According to r²SCAN on r²SCAN+rVV10 geometries, a Cl atom (bonded to Hf) of intact adsorbed HfCl4 on pristine platinum (111) substrate (θ = 0.94 nm⁻²) (remark: a charge-transfer final state, so the main line may lie higher) has a Bader charge on Cl in the core-hole state, including the charge of the hole of 0.06 e and an adsorbate Bader electron gain in the core-hole state (overstates charge transfer) of 0.61. According to r²SCAN on r²SCAN+rVV10 geometries, a Cl atom (bonded to 4 Cu of the surface; one of 2 alike) of reacted Cl2 (split into 2 × Cl (on Cu)) on bare Cu(100) (coverage 0.99 per nm²) (remark: other products may be lower) has a Bader effective charge of chlorine in the ground state of -0.57 e, a Bader charge on Cl in the core-hole state, including the charge of the hole of -0.05 e and an adsorbate Bader electron gain in the core-hole state (overstates charge transfer) of 0.51. According to r²SCAN on r²SCAN+rVV10 geometries, a Cl atom (bonded to Ti of the surface; accepting an H bond from N; one of 2 alike) of reacted Cl2 (split into 2 × Cl (on Ti)) on (111) surface of TiN with a full NH overlayer where the next nitrogen layer would lie (θ = 1.08 nm⁻²) (remark: an idealized termination; other products may be lower) has a Bader effective charge of chlorine in the ground state of -0.67 e, a Bader charge on Cl in the core-hole state, including the charge of the hole of 0.01 e and an adsorbate Bader electron gain in the core-hole state (overstates charge transfer) of 0.37. According to r²SCAN on r²SCAN+rVV10 geometries, a Cl atom (in ClMoO2; bonded to Mo) of reacted MoO2Cl2 (split into ClHMoO3 (with OH from the slab, with no bond to the surface) and Cl (on Zn)) on wurtzite ZnO(10$\bar{1}$0) hydroxylated to 3.0 terminal and 3.0 bridging OH plus 3.0 adsorbed H$_2$O per nm² (θ = 0.75 nm⁻²) (remark: other products may be lower) has a Bader effective charge of chlorine in the ground state of -0.51 e, a Bader charge on Cl in the core-hole state, including the charge of the hole of 0.13 e and an adsorbate Bader electron gain in the core-hole state (overstates charge transfer) of 0.22. According to r²SCAN on r²SCAN+rVV10 geometries, a Cl atom (bonded to Si, and to Al of the surface; Cl-Si 2.09 Å, Cl-surface Al 2.38 Å) of intact adsorbed SiCl4 on AlN(0001), with three F for every four top Al atoms (coverage 1.00 per nm²) (remark: the slab has an unscreened polarization field; at best metastable, as a reacted form is lower; a bond of the surface opens) has a Bader effective charge of chlorine in the ground state of -0.71 e, a Bader charge on Cl in the core-hole state, including the charge of the hole of -0.04 e and an adsorbate Bader electron gain in the core-hole state (overstates charge transfer) of 0.18. According to r²SCAN on r²SCAN+rVV10 geometries, a Cl atom (bonded to Cl, and to Ga of the surface) of intact adsorbed Cl2 on bare GaN(10$\bar{1}$0) surface (θ = 1.01 nm⁻²) (remark: at best metastable, as a reacted form is lower; less sure, as electrons probably drifted into a level that the hole pulls down) has a Bader charge on Cl in the core-hole state, including the charge of the hole of 0.23 e and an adsorbate Bader electron gain in the core-hole state (overstates charge transfer) of 0.48. According to r²SCAN on r²SCAN+rVV10 geometries, a Cl atom (bonded to Si) of intact adsorbed Si2Cl6 on clean (100) facet of the cubic polymorph of TaN (distorted structure) (θ = 0.65 nm⁻²) (remark: the thin slab distorts; the surface is metastable, as it has a lower form; partly dissociated, with a bond stretched by over 18%; a charge-transfer final state, so the main line may lie higher) has a Bader charge on Cl in the core-hole state, including the charge of the hole of -0.07 e and an adsorbate Bader electron gain in the core-hole state (overstates charge transfer) of 0.69. At the r2SCAN level, Cl$_{\mathrm{i}}$ migration in orthorhombic dimolybdenum carbide (Mo$_2$C) in Pbcn, No. 60 (top of the minimum-energy path for diffusion along [001], 6 Mo and 4 C in the coordination shell of Cl) shows a Cl Bader charge of -0.80 e and a chlorine atomic volume V from Bader partitioning of 13.6 Å3. At the r²SCAN on r²SCAN+rVV10 geometries level, a Cl atom (in HCl; bonded to H, and to Zr of the surface; accepting an H bond from O, donating an H bond to O) of reacted SOCl2 (split into OS (on O and Zr), HCl (with H from the slab, on Zr) and Cl (on Zr)) on hydroxylated monoclinic ZrO2(-111), with 4.5 bridging OH per nm² (coverage 0.75 per nm²) (remark: other products may be lower) shows a Bader effective charge of chlorine in the ground state of -0.50 e, a Bader charge on Cl in the core-hole state, including the charge of the hole of 0.16 e and an adsorbate Bader electron gain in the core-hole state (overstates charge transfer) of 0.16. According to r²SCAN on r²SCAN+rVV10 geometries, a Cl atom (bonded to Mo) of intact adsorbed MoO2Cl2 on adsorbate-free Si(100) with buckled Si-Si dimers in a p(2×2) arrangement (θ = 0.85 nm⁻²) (remark: at best metastable, as a reacted form is lower) has a Bader effective charge of chlorine in the ground state of -0.47 e. According to r2SCAN, Cl migration by the interstitial mechanism in Ti in P63/mmc (at the highest saddle for diffusion within the (001) plane, Cl next to 6 Ti, host Ti displaced off the lattice sites) has a Cl Bader charge of -1.36 e and a chlorine atomic volume V from Bader partitioning of 17.9 Å3. At the r²SCAN on r²SCAN+rVV10 geometries level, a Cl atom (in Cl4W; bonded to W, and to 2 Co of the surface; Cl-W 2.40 Å, Cl-surface Co 2.53 to 2.61 Å) of reacted WCl6 (split into Cl4W (on Co) and 2 × Cl (on Co)) on pristine cobalt (0001) substrate (θ = 1.19 nm⁻²) (remark: other products may be lower) shows a Bader effective charge of chlorine in the ground state of -0.56 e, a Bader charge on Cl in the core-hole state, including the charge of the hole of -0.04 e and an adsorbate Bader electron gain in the core-hole state (overstates charge transfer) of 0.77. According to r2SCAN, Cl at a vacancy trap on the Si sublattice of cubic trimolybdenum silicide (Mo$_3$Si) in Pm$\bar{3}$n, No. 223 (nearest neighbors of Cl: 12 Mo) has a Cl Bader charge of -0.81 e and a chlorine atomic volume V from Bader partitioning of 14.7 Å3. According to r2SCAN, Cl at a vacancy trap on the N sublattice of hexagonal Ti$_2$AlN in P6$_3$/mmc, No. 194 (nearest neighbors of Cl: 6 Ti) has a Cl Bader charge of -1.21 e and a chlorine atomic volume V from Bader partitioning of 15.5 Å3. At the r²SCAN on r²SCAN+rVV10 geometries level, a Cl atom (bonded to Cl, and to Ti of the surface) of intact adsorbed Cl2 on bare (101) surface of anatase TiO$_2$ (θ = 0.86 nm⁻²) shows a Bader effective charge of chlorine in the ground state of 0.00 e. According to r²SCAN on r²SCAN+rVV10 geometries, a Cl atom (in Cl3Zr; bonded to Zr, and to Hf of the surface) of the adsorbed product of the step O-H* + ZrCl4 → O-ZrCl3* + HCl on amorphous HfO2 with 6.7 OH per nm² (coverage 0.84 per nm²) (remark: one small patch, and a learned potential made the glass; the product may have lower forms) has a Bader effective charge of chlorine in the ground state of -0.69 e, a Bader charge on Cl in the core-hole state, including the charge of the hole of 0.04 e and an adsorbate Bader electron gain in the core-hole state (overstates charge transfer) of 0.17. At the r²SCAN on r²SCAN+rVV10 geometries level, a Cl atom (bonded to Zr; one of 4 alike) of intact adsorbed ZrCl4 on β-Si$_3$N$_4$(0001) with 6.0 F and 6.0 NH per nm² (θ = 0.67 nm⁻²) shows a Bader effective charge of chlorine in the ground state of -0.58 e, a Bader charge on Cl in the core-hole state, including the charge of the hole of 0.10 e, an adsorbate Bader electron gain in the core-hole state (overstates charge transfer) of 0.06 and a range of initial-state Cl 2p3/2 core-level shifts among like atoms (max − min) of 0.19 eV. At the r²SCAN on r²SCAN+rVV10 geometries level, a Cl atom (in Cl2H2O2W; bonded to W) of the adsorbed product of the step O-WCl3(OH)* + H2O → O-WCl2(OH)2* + HCl (earlier: WCl5 binds at O-H and loses Cl as HCl, then H2O replaces the grafted group's Cl with OH, releasing HCl) on α-cristobalite SiO$_2$(101) surface with 4.9 single silanol groups per nm² (θ = 0.61 nm⁻²) (remark: the product may have lower forms) shows a Bader effective charge of chlorine in the ground state of -0.47 e, a Bader charge on Cl in the core-hole state, including the charge of the hole of 0.13 e and an adsorbate Bader electron gain in the core-hole state (overstates charge transfer) of 0.20. According to r²SCAN on r²SCAN+rVV10 geometries, a Cl atom (bonded to Ga of the surface; accepting 3 H bonds from O) of reacted HCl (split into Cl (on Ga) and H (on O)) on hydroxylated (010) surface of β-Ga$_2$O$_3$ with OH densities of 5.8 nm⁻² (terminal) and 5.8 nm⁻² (bridging) (θ = 0.73 nm⁻²) (remark: other products may be lower) has a Bader effective charge of chlorine in the ground state of -0.71 e, a Bader charge on Cl in the core-hole state, including the charge of the hole of 0.03 e and an adsorbate Bader electron gain in the core-hole state (overstates charge transfer) of 0.26. At the r²SCAN on r²SCAN+rVV10 geometries level, a Cl atom (bonded to 3 Ta of the surface) of the adsorbed product of the step WCl5 → WCl4* + Cl* on pristine tantalum (110) substrate (θ = 0.81 nm⁻²) (remark: the product may have lower forms) shows a Bader effective charge of chlorine in the ground state of -0.73 e, a Bader charge on Cl in the core-hole state, including the charge of the hole of -0.17 e and an adsorbate Bader electron gain in the core-hole state (overstates charge transfer) of 0.50. At the r²SCAN on r²SCAN+rVV10 geometries level, a Cl atom (bonded to Si; one of 2 alike) of intact adsorbed SiHCl3 on amorphous Al2O3 with 7.2 F per nm² (coverage 0.90 per nm²) (remark: one small patch, and a learned potential made the glass; the surface is metastable, as it has a lower form; at best metastable, as a reacted form is lower) shows a Bader effective charge of chlorine in the ground state of -0.71 e, a Bader charge on Cl in the core-hole state, including the charge of the hole of 0.04 e, an adsorbate Bader electron gain in the core-hole state (overstates charge transfer) of 0.06 and a range of initial-state Cl 2p3/2 core-level shifts among like atoms (max − min) of 0.06 eV.